Computed values

## Br1 Cl1 Pb1 (Pnma)
DD-r2SCANH with spin-orbit coupling results
difference between the lowest direct and fundamental band gaps (E_dir − Eg) in DD-r2SCANH: 0.17 eV

## Ge1 In1 P1 (Pmn21)
DD-r2SCANH with spin-orbit coupling results
difference between the lowest direct and fundamental band gaps (E_dir − Eg) in DD-r2SCANH: 0.00 eV

## Fe1 S1 Se1 (Pmn21)
DD-r2SCANH with spin-orbit coupling results
difference between the lowest direct and fundamental band gaps (E_dir − Eg) in DD-r2SCANH: 0.44 eV

## TeS2 (R-3m)
DD-r2SCANH with spin-orbit coupling results
difference between the lowest direct and fundamental band gaps (E_dir − Eg) in DD-r2SCANH: 0.13 eV

## K1 O3 Ta1 (Fd-3m)
DD-r2SCANH with spin-orbit coupling results
difference between the lowest direct and fundamental band gaps (E_dir − Eg) in DD-r2SCANH: 0.20 eV

## K3 S3 Se1 Ta1 (R3m)
DD-r2SCANH with spin-orbit coupling results
difference between the lowest direct and fundamental band gaps (E_dir − Eg) in DD-r2SCANH: 0.00 eV

## Mg2 O8 Pt3 (R-3m)
DD-r2SCANH with spin-orbit coupling results
difference between the lowest direct and fundamental band gaps (E_dir − Eg) in DD-r2SCANH: 0.05 eV

## In1 O3 Sc1 (R-3)
DD-r2SCANH with spin-orbit coupling results
difference between the lowest direct and fundamental band gaps (E_dir − Eg) in DD-r2SCANH: 0.20 eV

## α-PbO2-type SnO2 (Pbcn)
DD-r2SCANH with spin-orbit coupling results
difference between the lowest direct and fundamental band gaps (E_dir − Eg) in DD-r2SCANH: 0.00 eV

## GaSe (P-6m2)
DD-r2SCANH with spin-orbit coupling results
difference between the lowest direct and fundamental band gaps (E_dir − Eg) in DD-r2SCANH: 0.00 eV

## As3 Cs2 Na1 O9 (P213)
DD-r2SCANH with spin-orbit coupling results
difference between the lowest direct and fundamental band gaps (E_dir − Eg) in DD-r2SCANH: 0.02 eV

## As1 Na2 Sb1 Se4 (P-1)
DD-r2SCANH with spin-orbit coupling results
difference between the lowest direct and fundamental band gaps (E_dir − Eg) in DD-r2SCANH: 0.20 eV

## Hf1 O3 Ra1 (Pm-3m)
DD-r2SCANH with spin-orbit coupling results
difference between the lowest direct and fundamental band gaps (E_dir − Eg) in DD-r2SCANH: 0.00 eV

## Fe1 Ru1 Si4 (Cmce)
DD-r2SCANH with spin-orbit coupling results
difference between the lowest direct and fundamental band gaps (E_dir − Eg) in DD-r2SCANH: 0.22 eV

## LiF (P63/mmc)
DD-r2SCANH results
difference between the lowest direct and fundamental band gaps (E_dir − Eg) in DD-r2SCANH: 0.00 eV

## Ge1 K1 Nb1 O5 (Pna21)
DD-r2SCANH with spin-orbit coupling results
difference between the lowest direct and fundamental band gaps (E_dir − Eg) in DD-r2SCANH: 0.02 eV